Computed values

- cesium technetium fluoride (Cs2TcF6) (P-3m1), shear strain of +0.75% between the [1-100] and [0001] directions: r2SCAN-L (remark: doubtful: the average over energy may be far from the value at the Fermi level itself, and can even change the other way) density of states within about 0.2 eV of the Fermi energy 1.829 states/eV per atom
- Ag-Pd-Ni-Sn compound AgPd4NiSn2 (Amm2): DFT (r2SCAN) density of states within about 0.2 eV of the Fermi energy 0.438 states/eV per atom